| Compound | Symmetry | Case | Functional | Remark | Result |
|---|---|---|---|---|---|
| diamond-cubic Ge | Fd-3m | Li on Ge's site | r2SCAN with HSE06 band edges | further charges may be stable | unpaired electrons (charge -1) 0.00; unpaired electrons (charge -2) 1; unpaired electrons (charge -3) 0.00 |
| ScY2N3 | P-3m1 | C incorporated on the N sublattice, 2d site at (1/3, 2/3, 0.85) | r2SCAN with HSE06 band edges | - | unpaired electrons (charge +3) 0.00; unpaired electrons (charge 0) 1; unpaired electrons (charge -1) 0.00 |
| stannite SnHgCu2Te4 | - | Sn antisite on the Cu site | r2SCAN+rVV10 with HSE06 band edges | further charges may be stable | unpaired electrons (charge +2) 1; unpaired electrons (charge +1) 0.00 |
| orthorhombic SiP | Cmc21 | O on P's site, site 4a at 0 0.11 0.35 | r2SCAN+rVV10 with HSE06 band edges | - | unpaired electrons (charge +1) 0.00; unpaired electrons (charge 0) 1; unpaired electrons (charge -1) 0.00 |
| NbS3 | P21/c | N incorporated on the S sublattice, site multiplicity 4, Wyckoff letter e, coordinates 0.13 0.07 0.92 | r2SCAN+rVV10 with HSE06 band edges | - | unpaired electrons (charge +1) 0.00; unpaired electrons (charge 0) 1; unpaired electrons (charge -1) 0.00 |
| hexagonal MgRbF3 | - | vacancy on the Rb sublattice, 4f site at (1/3, 2/3, 0.1) | r2SCAN with HSE06 band edges | further charges may be stable | unpaired electrons (charge 0) 1; unpaired electrons (charge -1) 0.00 |
| AgCuHgSiS4 | I-4 | Mn on Cu's site | r2SCAN with HSE06 band edges | further charges may be stable | unpaired electrons (charge +1) 5 |
| Ba2Si5N8 | Pmn21 | vacancy on the Si sublattice, Wyckoff position 2a (0, 0.6, 0.47) | r2SCAN with HSE06 band edges | further charges may be stable | unpaired electrons (charge +2) 0.00; unpaired electrons (charge +1) 1; unpaired electrons (charge -1) 1; unpaired electrons (charge -3) 1; unpaired electrons (charge -4) 0.00 |
| La2ScAlO6 | P21/c | Si on Al's site | r2SCAN with HSE06 band edges | further charges may be stable | unpaired electrons (charge +1) 0.00; unpaired electrons (charge 0) 1 |
| In2O3 | Pbcn | vacancy on the In sublattice | r2SCAN with HSE06 band edges | further charges may be stable | unpaired electrons (charge +3) 0.00; unpaired electrons (charge +2) 1; unpaired electrons (charge +1) 0.00; unpaired electrons (charge -1) 0.00; unpaired electrons (charge -3) 0.00 |
| BeSeO3·H2O | P212121 | Li at an interstitial site | r2SCAN with HSE06 band edges | further charges may be stable | unpaired electrons (charge +1) 0.00; unpaired electrons (charge 0) 1 |
| BaAs2 | Pc | Te on As's site, site 2a at 0.9 0.35 0.71 | r2SCAN+rVV10 with HSE06 band edges | - | unpaired electrons (charge +1) 0.00; unpaired electrons (charge 0) 1; unpaired electrons (charge -1) 0.00 |
| Be2SeS | I-42d | Al incorporated on the Be sublattice | r2SCAN with HSE06 band edges | - | unpaired electrons (charge +1) 0.00; unpaired electrons (charge 0) 1; unpaired electrons (charge -1) 0.00 |
| Y4BaSi5O17 | P21/m | K incorporated on the Ba sublattice | r2SCAN with HSE06 band edges | further charges may be stable | unpaired electrons (charge 0) 1; unpaired electrons (charge -1) 0.00 |
| CuZn2AlS4 | I-42m | Al vacancy | r2SCAN with HSE06 band edges | - | unpaired electrons (charge +2) 1; unpaired electrons (charge +1) 0.00; unpaired electrons (charge 0) 1; unpaired electrons (charge -1) 2; unpaired electrons (charge -2) 1; unpaired electrons (charge -3) 0.00 |
| Ca2BiO6As | Cmc21 | La incorporated on the Ca sublattice | r2SCAN with HSE06 band edges | - | unpaired electrons (charge +1) 0.00; unpaired electrons (charge 0) 1; unpaired electrons (charge -1) 0.00 |